Calculated properties

r²SCAN+D3(BJ) predicts that NbRb2CsSe3Te [No. 8] has a direction-averaged hole mass m_h (harmonic mean) of 2.275 m0 and an ω_max(Γ) of the simulation cell of 320.9 cm⁻¹.
DFT-PBEsol gives Cu4Na2K2Te3Se [No. 8] (remark: doubtful: the gap is so narrow that the bands may be inverted) a direction-averaged hole mass m_h (harmonic mean) of 0.148 m0.
DFT (r2SCAN) predicts that InTl2CsBr4 [No. 10] (remark: doubtful) has a direction-averaged hole mass m_h (harmonic mean) of 0.456 m0.
DFT-PBEsol gives Na2TiTeO6 [R-3] a direction-averaged hole mass m_h (harmonic mean) of 2.387 m0, a G_VRH of 79.01 GPa, a VRH Young's modulus of 201.8 GPa, a C11 of 288.3 GPa and a C12 of 89.30 GPa.